Simulation summary

rev-vdW-DF2//r2SCAN+rVV10 gives the reaction OH(surface) + 1/2 Cl2(g) → Cl(surface) + 1/2 O2(g) + 1/2 H2(g) on rearranged OH-bearing amorphous Al₂O₃ slab with 3.6 Cl atoms per nm² in place of OH (1.11 nm² cell) (remark: not checked against measurements; a rebuilt layer, which a real surface needn't reach; one patch of a glass that a learned potential made) a cumulative average reaction energy up to this coverage, starting from zero of 1.48 eV.

r2SCAN+rVV10 gives the reaction 1/2 O2(g) → O(surface) on O adsorbed at 26.5 per nm² on H-terminated Ge(110) (one H on each top Ge) (1.36 nm² cell) (remark: this method missed its lab check on metals; a rebuilt layer, which a real surface needn't reach) a cumulative average reaction energy up to this coverage, starting from zero of -2.64 eV and a coverage-averaged reaction energy, 17.7 nm⁻² → this coverage of -2.42 eV.

rev-vdW-DF2//r2SCAN+rVV10 gives the reaction H2O(g) → O(surface) + H2(g) on initially clean Nb(110) after adsorption of 13.0 O atoms per nm² (0.92 nm² cell) (remark: r2SCAN+rVV10 missed its lab check) a cumulative average reaction energy up to this coverage, starting from zero of -2.13 eV.

RPBE//r2SCAN+rVV10 predicts that the reaction O(surface) + 2 HCl(g) → 2 Cl(surface) + H2O(g) on tetragonal SrTiO₃(001) with a TiO₂ top layer, originally bare, after O-to-Cl substitution of 5.0 O per nm² at 2 Cl per replaced O (1.21 nm² cell) (remark: not checked against measurements; a rebuilt layer, which a real surface needn't reach) has a cumulative average reaction energy up to this coverage, starting from zero of -1.06 eV and a coverage-averaged reaction energy, 2.5 nm⁻² → this coverage of -0.86 eV.